Simulation summary

With binary-encounter-Bethe (BEB) theory on G0W0 levels//ωB97X-D3(BJ), we obtain for gaseous SbMe2(NEtMe) (name: (ethylmethylamido)dimethylantimony) (remark: this method missed its lab check) a total electron ionization (EI) cross-section maximum of 23.2 Å².

Calculations on the V_Ru–He complex in RuO2 (ruthenia) (space group P42/mnm, No. 136) (He coordinated by 6 O) with r2SCAN meta-GGA (remark: run without spin, though r2SCAN would give the crystal moments) yield a lowest of the three local vibrational mode energies of He (host atoms fixed) of 36 meV, a He LVM energy (middle of 3 modes, fixed host) of 51 meV and a ħω_max of the three He modes (fixed host) of 66 meV.

Calculations on the reaction PH2C(CH3)3(g) → PHC(CH3)3* + H* (dissociative adsorption) at neighbouring atoms of two dimers in one row (bare Ge and bare Ge) on 2×1-reconstructed clean Ge(001) (periodic surface cell, 2.56 nm²) with rev-vdW-DF2//r2SCAN+rVV10 (remark: r2SCAN+rVV10 missed its lab check on barriers) yield a forward reaction barrier from the adsorbed state of 0.82 eV, an E_TS relative to separated reactants of -0.42 eV and an activation energy for the back reaction of 0.67 eV.

Calculations on the reaction Cu(hfac)2(g) + [Al(N(CH3)2)3]2(g) + 13/2 H2(g) → CuAl(s) + Al(N(CH3)2)2(hfac)(g) + 4 CH3NCH2(g) + CH3CCH(g) + C2H4(g) + 2 H2O(g) + 6 HF(g) (hfac: hexafluoroacetylacetonate) with r2SCAN+rVV10//rev-vdW-DF2 (remark: this method missed its lab check, putting depositions too far uphill) yield a ZPE-uncorrected reaction energy (electronic energies only) of 2.60 eV, a Gibbs free energy change at 200 °C for gaseous reactants and products each at 1 bar of -3.13 eV, a Gibbs free energy change at 300 °C for gaseous reactants and products each at 1 bar of -4.39 eV and a Gibbs free energy change at 400 °C for gaseous reactants and products each at 1 bar of -5.63 eV.

Calculations on the recoil ejection of Co from the surface of bare Co(0001) (kick 25° from the outward normal at a random open azimuth to the Co atom, which has 9 Co-Co bonds to the surface and is outermost, 0.63 nm² cell at 0 K, one trajectory after a recoil of 7.9 eV) with r2SCAN molecular dynamics yield a force pulling the Co atom back toward the surface at 104.24 fs of 1.25 eV/Å, a force pulling the Co atom back toward the surface at 131.43 fs of 0.81 eV/Å and a force pulling the Co atom back toward the surface at 169.38 fs of 0.38 eV/Å.

With rev-vdW-DF2, we obtain for SiH3N(CH3)2 adsorbed on the silicon-terminated (112) face of tetragonal MoSi2 already covered with 5.6 iodine atoms per square nanometer (cell cross-section 1.24 nm^2) (remark: this method missed its lab check on clean surfaces; the surface itself rearranges; the layer rearranges into a higher form than its reference, and a lower one may exist; the search may have missed a lower arrangement of the layer) a surface binding energy of the adsorbate, E_b (negative if bound) of -0.38 eV and an E_ads − E_ads(clean surface), positive if weaker of 0.90 eV.

With LAK on r2SCAN geometries, we obtain for an O atom (neighbours Ga at 1.79 Å (which has 4 O), Ga at 1.82 Å (4 O), Zn at 2.10 Å (5 O); 3.01 Å from the defect) at an O vacancy (charge +2; the missing O was bonded to 3 Ga; nearest metals Ga at 2.0 Å, Ga at 2.5 Å, Ga at 3.1 Å, Ga at 3.5 Å and Ga at 3.5 Å) in amorphous Ga-Zn oxide (Ga:Zn = 2:1) (remark: such values missed their lab check; a learned potential made the glass; the sign means little, as η is near 1) a ¹⁷O quadrupole coupling constant (C_Q) of 4.71 MHz and a η (EFG) of 0.99.

With HSE06 on r2SCAN geometries, we obtain for an O atom (bonded to 1 In and 2 Ga; 1.79 Å from the defect) at interstitial H (charge +1; as a hydroxyl; nearest metals In at 2.4 Å, In at 2.4 Å, In at 2.7 Å, Ga at 2.7 Å and Ga at 2.9 Å) in amorphous In-Ga oxide (In:Ga = 2:1) (remark: such values missed their lab check; a learned potential made the glass) a ¹⁷O quadrupole coupling constant (C_Q) of 4.18 MHz.

With DFT-LDA, we obtain for perovskite (BaTiO3)_8 containing 3 Ba-site La and 3 Ti-site Al (single SQS supercell, relaxed to zero stress, Cm symmetry, pseudocubic lattice with a ≤ b ≤ c, monodomain at 0 K, strain clamped) (remark: the same calculation in r2SCAN+rVV10 missed its lab check; the cell is polar, so this may be a frozen ferroelectric's response) an effective k value along c over ±1 MV/cm of 105, an electric polarisation induced by a 1 MV/cm field in the less polarisable sense of the c axis of 9.04 μC cm⁻², a dielectric energy density at 1 MV/cm along the stiffer of the ±c directions of 4.03 J/cm³, a P_ind (1 MV/cm, c axis, softer polarity) of 9.34 μC cm⁻² and a c-axis energy storage density (ESD) at 1 MV/cm for the softer polarity of 4.16 J/cm³.

Calculations on a W–Si defect pair (W_Hf–Si_Hf) in baddeleyite-type hafnium(IV) oxide (charge -2, spin 1, about C1 symmetry, nucleus: Hf with 7 O at 2.07 to 2.22 Å, 3.16 Å from the atom with the most spin) with HSE06 hybrid DFT (remark: hardly checked against measurements for such a metal; may be spin-contaminated; the isotropic part lacks core polarization) yield a smallest-magnitude principal value of the ¹⁷⁷Hf hyperfine tensor of 10.7 MHz, a hafnium-177 hyperfine interaction tensor eigenvalue with the middle absolute value of 10.9 MHz and a hafnium-177 hyperfine interaction tensor eigenvalue farthest from zero of 11.3 MHz.

With ωB97X-D3(BJ), we obtain for gaseous TiCl3(dmp)⁻ (doublet, anion of: trichloro(3-dimethylaminopropyl)titanium) a shortest centre–ligand Ti–Cl bond distance of 2.350 Å, a largest Ti–Cl separation between centre and ligand of 2.364 Å, a central atom–ligand distance d(Ti–C) of 2.150 Å, a Ti–N interatomic distance of 2.352 Å, a minimum C-Ti-Cl angle of 90 ° and a largest C–Ti–Cl bond angle of 135 °.

Calculations on a single Na adatom on bare anatase TiO2(101) with transition-state theory on rev-vdW-DF2 with r2SCAN+rVV10's prefactor (remark: the same calculation in r2SCAN+rVV10 missed its lab check on barriers) yield a hop frequency per pathway in the easiest direction at 25 °C of 5200 s⁻¹, a hop frequency per pathway in the easiest direction at 100 °C of 310000 s⁻¹, a hop frequency per pathway in the easiest direction at 250 °C of 3.4e+07 s⁻¹ and a hop frequency per pathway in the easiest direction at 400 °C of 4.5e+08 s⁻¹.